Calculated properties

Compound & System & Functional & Remark & E$_B$(Ru 3d5/2) (E$_F$ = 0, calibrated to one experimental line) [eV] & Ru 3d5/2 CLS relative to the substrate component [eV] \\
\hline
Ru(0001) with a quarter monolayer of atomic oxygen adsorbed at hcp hollows in a (2×2) arrangement & surface Ru atom (bonded to 9 Ru, and to N of the adsorbate; 1.1 Å below the adsorbate-free surface's top heavy atom) beside the adsorbed product of the step SiMe3(NMe2) → SiMe3* + NMe2*, adsorption density 0.99 nm⁻² & RPBE ΔSCF on r2SCAN+rVV10 geometries & its lab check passed, but had no case like this; the product may have lower forms & 279.91 & -0.09 \\